DFT results

U2MoB6 (uranium molybdenum boride) (No. 55)
functional: PBEsol, Reuss's bound at 300 K
PBEsol-calculated K_Reuss at 300 K: 248 GPa

CsTlO2 (cesium thallium oxide) (No. 166)
functional: PBEsol, Reuss's bound at 300 K
PBEsol-calculated K_Reuss at 300 K: 72.2 GPa